| Crystal | System | Method | Remark | A_iso(⁶⁹Ga) [MHz] | Gallium-69 principal hyperfine value of least magnitude [MHz] | ⁶⁹Ga hyperfine coupling A_yy (intermediate-magnitude principal value) [MHz] | ⁶⁹Ga hyperfine principal value (largest in magnitude) [MHz] |
|---|---|---|---|---|---|---|---|
| low-density a-InGaZnO4 (ρ = 5.24 g/cm³) | Ga atom (neighbours O at 1.84, 1.87, 1.88 and 1.94 Å; nearest metal Zn at 3.05 Å; 3.89 Å from the defect) at an O vacancy (charge +1; the missing O was bonded to 2 Ga and 1 Zn; nearest metals Ga at 1.8 Å, Ga at 1.8 Å, Zn at 2.1 Å, Zn at 2.9 Å and Zn at 3.6 Å) | DFT (r2SCAN) | not checked against measurements; a learned potential made the glass; the structure isn't a minimum in HSE06; this method's Ga and In couplings were 30 to 70% too small in two measured radicals; the isotropic part lacks core polarization; this form is never the stable one in HSE06 | 90.6 | 87.3 | 87.6 | 97.0 |
| amorphous Ga2O3 | Ga atom (neighbours O at 1.87, 1.90 and 1.90 Å; H at 1.72 Å; nearest metal Ga at 2.89 Å; 1.57 Å from the defect) at an O vacancy holding one H (charge 0; as H on metal; the missing O was bonded to 3 Ga; nearest metals Ga at 1.6 Å, Ga at 2.0 Å, Ga at 2.1 Å, Ga at 3.3 Å and Ga at 3.4 Å) | LAK on r2SCAN geometries | not checked against measurements; a learned potential made the glass; the isotropic part lacks core polarization; this form is never the stable one in HSE06 | 548 | 517 | 519 | 610 |
| amorphous ternary oxide containing gallium and zinc in a mole ratio of 1 to 1 | Ga atom (neighbours O at 1.83, 1.84 and 1.96 Å; nearest metal Zn at 3.01 Å; 1.69 Å from the defect) with the most spin in its sphere at an O vacancy (charge +1; the missing O was bonded to 1 Ga and 2 Zn; nearest metals Ga at 1.7 Å, Zn at 2.0 Å, Zn at 2.1 Å, Zn at 2.9 Å and Zn at 3.8 Å) | LAK on r2SCAN geometries | not checked against measurements; a learned potential made the glass; the isotropic part lacks core polarization; this form is never the stable one in HSE06 | 2314 | 2237 | 2238 | 2466 |
| amorphous In-Ga oxide (In:Ga = 1:5) | Ga atom (neighbours O at 1.84, 1.86, 1.86 and 1.90 Å; nearest metal Ga at 3.04 Å; 5.3 Å from the defect) at an O vacancy holding one H (charge 0; as H on metal; the missing O was bonded to 3 Ga; nearest metals Ga at 1.8 Å, Ga at 1.8 Å, Ga at 2.4 Å, Ga at 3.4 Å and Ga at 3.5 Å) | LAK on r2SCAN geometries | not checked against measurements; a learned potential made the glass; the isotropic part lacks core polarization; this form is never the stable one in HSE06 | 92.0 | 88.0 | 88.0 | 101 |
| amorphous ternary oxide containing gallium and zinc in a mole ratio of 5 to 1 | Ga atom (neighbours O at 1.82, 1.87 and 1.89 Å; nearest metal Ga at 2.83 Å; 1.71 Å from the defect) with the most spin in its sphere at an O vacancy (charge +1; the missing O was bonded to 3 Ga and 1 Zn; nearest metals Ga at 1.7 Å, Ga at 2.1 Å, Ga at 2.1 Å, Zn at 2.7 Å and Ga at 3.5 Å) | LAK on r2SCAN geometries | not checked against measurements; a learned potential made the glass; the isotropic part lacks core polarization; this form is never the stable one in HSE06 | 1590 | 1517 | 1519 | 1734 |
| amorphous In-Ga-Zn-O (In:Ga:Zn = 1:4:1) | Ga atom (neighbours O at 1.84, 1.86 and 1.86 Å; nearest metal Ga at 2.90 Å; 1.81 Å from the defect) with the most spin in its sphere at an O vacancy (charge +1; the missing O was bonded to 1 In and 2 Ga; nearest metals Ga at 1.5 Å, Ga at 1.8 Å, In at 2.2 Å, Ga at 3.4 Å and In at 3.4 Å) | DFT (r2SCAN) | not checked against measurements; a learned potential made the glass; this method's Ga and In couplings were 30 to 70% too small in two measured radicals; the isotropic part lacks core polarization; this form is never the stable one in HSE06 | 929 | 870 | 877 | 1039 |